Crystal	Space group	Case	observed	Method	Remark	Result
Co4RuW	F-43m	-	-	DFT-PBEsol	-	electronic DOS in a window of about ±0.2 eV centered on the Fermi energy 1.723 states/eV per atom; spin polarization near EF -39.01 %; maximum site-projected spin moment 0.944 Bohr magnetons
Cr2B	I4/mcm	-	-	DFT-r2SCAN	-	electronic DOS in a window of about ±0.2 eV centered on the Fermi energy 0.754 states/eV per atom
Zn4FeHf5	P4/mmm	-	-	DFT (LDA)	-	electronic DOS in a window of about ±0.2 eV centered on the Fermi energy 0.442 states/eV per atom; spin polarization near EF 15.73 %; Voigt–Reuss–Hill shear modulus 48.62 GPa; aggregate Young's modulus Y (VRH) 131.2 GPa; single-crystal elastic constant C11 195.3 GPa; single-crystal elastic constant C12 122.3 GPa
Ga5CoZr	P4/mmm	-	-	PBEsol+SOC	-	electronic DOS in a window of about ±0.2 eV centered on the Fermi energy 0.377 states/eV per atom
copper(II) sulfide	C2/m	-	-	rSCAN	-	electronic DOS in a window of about ±0.2 eV centered on the Fermi energy 0.345 states/eV per atom; mean Fermi velocity ⟨vF⟩ 4.848 10⁵ m/s
CsCl-type neptunium arsenide	Pm-3m	-	NpAs (NaCl type, Fm-3m): ordered moment 2.5 μB (single crystal, for Np, field-induced ferromagnetic state at 50 kOe, neutron diffraction)	mBEEF	-	electronic DOS in a window of about ±0.2 eV centered on the Fermi energy 2.245 states/eV per atom; mean Fermi velocity ⟨vF⟩ 1.111 10⁵ m/s; spin polarization near EF 98.54 %; maximum site-projected spin moment 3.980 Bohr magnetons
Ni2CuCo7	P3m1	-	-	DFT-r2SCAN	-	electronic DOS in a window of about ±0.2 eV centered on the Fermi energy 0.679 states/eV per atom; spin polarization near EF -61.77 %; maximum site-projected spin moment 1.938 Bohr magnetons
Y4SrTe5	R-3m	-	-	DFT-r2SCAN	doubtful	electronic DOS in a window of about ±0.2 eV centered on the Fermi energy 0.415 states/eV per atom
IrV5Si2	P-4m2	-	-	TM	-	electronic DOS in a window of about ±0.2 eV centered on the Fermi energy 0.651 states/eV per atom
Os2La	Fd-3m	cell parameters taken from UOs2	-	DFT-r2SCAN	-	electronic DOS in a window of about ±0.2 eV centered on the Fermi energy 1.081 states/eV per atom
Mn2PtPdNi2	P4/mmm	at 4 GPa	-	DFT-r2SCAN	-	electronic DOS in a window of about ±0.2 eV centered on the Fermi energy 0.553 states/eV per atom; spin polarization near EF -43.47 %; maximum site-projected spin moment 3.919 Bohr magnetons
Cu3Au5	I4mm	under 4 GPa	-	DFT-HSE06	-	electronic DOS in a window of about ±0.2 eV centered on the Fermi energy 0.223 states/eV per atom
AgCu3V6	Amm2	-	-	DFT-r2SCAN	-	electronic DOS in a window of about ±0.2 eV centered on the Fermi energy 0.753 states/eV per atom
SrRu2Ga2	I4/mmm	-	-	DFT-r2SCAN	-	electronic DOS in a window of about ±0.2 eV centered on the Fermi energy 1.020 states/eV per atom
MnP-type molybdenum monoarsenide	-	uniaxial strain ε = +0.75% along [010]	-	DFT-HSE06	-	electronic DOS in a window of about ±0.2 eV centered on the Fermi energy 0.352 states/eV per atom; elastic strain energy 0.570 meV per atom; uniaxial stress (tension positive) 1.614 GPa
NiPd2Si4	C2/m	-	-	DFT-r2SCAN	-	electronic DOS in a window of about ±0.2 eV centered on the Fermi energy 0.323 states/eV per atom